{"compound": "ordered MnS0.75Se0.25", "space_group": "Cm", "method": "PET-OMat-S (machine-learned potential)", "remark": "not the ground state; without LO-TO splitting", "highest phonon wavenumber at q = 0 (without LO–TO splitting) [cm⁻¹]": 285}
{"compound": "MgCdZn2S4", "space_group": "P-42m", "method": "PBEsol", "remark": "without LO-TO splitting", "highest phonon wavenumber at q = 0 (without LO–TO splitting) [cm⁻¹]": 356}
{"compound": "Zr2Ag3Ge", "space_group": "Pmm2", "system": "on the lattice of Zr2Zn3Ge", "method": "PBEsol", "remark": "without LO-TO splitting", "highest phonon wavenumber at q = 0 (without LO–TO splitting) [cm⁻¹]": 317}
{"compound": "SnGe5S2Te4", "space_group": "Cm", "system": "+2% uniaxial strain along [100], other dimensions held", "method": "r2SCAN", "remark": "without LO-TO splitting", "highest phonon wavenumber at q = 0 (without LO–TO splitting) [cm⁻¹]": 226}
{"compound": "MnAl5", "space_group": "P-62m", "system": "+1.5% biaxial strain in the (0001) plane, other dimensions held", "method": "vdW-DF3-opt1", "remark": "without LO-TO splitting", "highest phonon wavenumber at q = 0 (without LO–TO splitting) [cm⁻¹]": 401}
{"compound": "MgZnSSe", "space_group": "P4/mmm", "method": "PET-MAD-S 1.6 (machine-learned potential)", "remark": "without LO-TO splitting", "highest phonon wavenumber at q = 0 (without LO–TO splitting) [cm⁻¹]": 263}
{"compound": "B2Al4P5As", "space_group": "P3m1", "method": "PBEsol", "remark": "without LO-TO splitting", "highest phonon wavenumber at q = 0 (without LO–TO splitting) [cm⁻¹]": 706}
{"compound": "scandium digermanide", "space_group": "Cmcm", "method": "LDA", "remark": "without LO-TO splitting", "highest phonon wavenumber at q = 0 (without LO–TO splitting) [cm⁻¹]": 284}
{"compound": "K2CdTiO4", "space_group": "I-4", "method": "r2SCAN", "remark": "without LO-TO splitting", "highest phonon wavenumber at q = 0 (without LO–TO splitting) [cm⁻¹]": 759}
{"compound": "HfAg2", "space_group": "P4/nmm", "system": "2.5 GPa", "method": "HSE06", "remark": "without LO-TO splitting", "highest phonon wavenumber at q = 0 (without LO–TO splitting) [cm⁻¹]": 171}
{"compound": "BaZnGa2Al", "space_group": "I-4m2", "system": "+2% [001] uniaxial strain", "method": "PBEsol", "remark": "without LO-TO splitting", "highest phonon wavenumber at q = 0 (without LO–TO splitting) [cm⁻¹]": 249}
{"compound": "InGa2AsSb2", "space_group": "Cm", "method": "PET-MAD-S 1.6 (machine-learned potential)", "remark": "without LO-TO splitting", "highest phonon wavenumber at q = 0 (without LO–TO splitting) [cm⁻¹]": 243}